Calculated properties

Crystal  Theory  Remark  Result
O_i in a melt-quenched a-InGaZnO4 model, dT/dt = -3 K/ps during the quench  DD-PBE0  a learned potential made the glass; not checked against measurements; it may sooner change its charge at most sites; a lower hop is often missed  standard deviation over sites of the lowest single-hop barrier (charge 0, the O-O bond passes to another pair of O) 0.27 eV
single H substituting for one O in amorphous In–Ge oxide of composition In:Ge = 5:1  hybrid DFT (HSE06)  a learned potential made the glass; not checked against measurements; in r2SCAN it would probably ionise first at some sites  σ(E_a,min) over sites for a single metal-to-metal H hop, q = +1 0.64 eV; σ_sites of the minimum single-hop barrier for H moving from a metal to a hydroxyl, q = +1 0.35 eV